Simulation summary

surface-hydroxylated (0001) α-Al2O3 (areal density of bridging OH = 15.3 nm⁻²), Zn atom (bonded to 3 O of the surface) of the adsorbed product of the step O-H* + O-ZnEt* → (O)2Zn* + C2H6 (earlier: ZnEt2 binds at O-H and loses Et as C2H6), adsorbed at a surface density of 0.73 × 10¹⁴ per cm² / r2SCAN on r2SCAN+rVV10 geometries (remark: the product may have lower forms) / initial-state Bader charge of Zn (no core hole) 1.25 e / atoms-in-molecules (AIM) charge on Zn with the core vacancy present and its charge counted 1.87 e / adsorbate Bader electron gain in the core-hole state (overstates charge transfer) 0.38
Ti3SiC2 [P63/mmc], Zn migration by the vacancy mechanism, on Si's site, paired with a vacancy of Si / r²SCAN / net Bader charge of the Zn atom in the transition state -0.85 e / m_Zn at the TS 0 Bohr magnetons / relaxation volume at the saddle point 4.0 Å^3 / nearest zinc-silicon distance at the transition state 2.40 angstrom / nearest zinc-titanium distance at the transition state 2.51 angstrom